Formula & Space group & System & Method & Remark & Result \\
\hline
YAg$_{2}$Al$_{3}$ & P6/mmm, hexagonal & - & DFT-r2SCAN & - & heat of formation -0.36 eV/atom \\
YCuIn$_{2}$ & Cmcm, orthorhombic & - & r2SCAN+rVV10 & - & calculated band gap E$_{g}$ 0.00 eV \\
In$_{3}$GaO$_{6}$ & R$\bar{3}$, rhombohedral & point defect Na$_{i}$ & a hydrogen-like model (on r2SCAN's band mass) & a hydrogen-like estimate & donor transition level below the conduction band minimum 0.02 eV; min(E$_{T}$ − E$_{V}$, E$_{C}$ − E$_{T}$) for the deepest defect level 0.02 eV \\
Ba$_{3}$Cu$_{2}$O$_{5}$ & Immm, orthorhombic & - & DFT-r2SCAN & - & site magnetic moment (max.) 0.44 μ_B; saturation magnetization 0.00 T; FM stabilisation energy against the most favourable competing order -70 meV per magnetic atom \\
Ta4W & I4/m & - & DFT-r2SCAN & - & ρλ product 6.5 10⁻¹⁶ Ω m²; minimum ρλ over the transport axes 4.8 10⁻¹⁶ Ω m²; highest ρλ among the transport axes 7.8 10⁻¹⁶ Ω m²; degree of current spin polarization (negative when minority-spin dominated) 0.00 % \\
Sc3ZrO & Cm & (100) surface & DFT-r2SCAN & on the O side of (100), with the saddle 0.68 eV below the gas & r2SCAN E$_{act}$ for surface dissociation of NH$_{3}$ (gas-phase initial state) 0.00 eV \\
BaMn$_{2}$P$_{2}$ & I4/mmm, tetragonal & - & DFT-r2SCAN & another defect is cheaper & lowest E$_{f}$ (antisite pair) 6.15 eV \\
K4ZrTe4 & P42/nmc & - & r2SCAN+rVV10 & - & cell volume per atom 41.4 Å³ per atom \\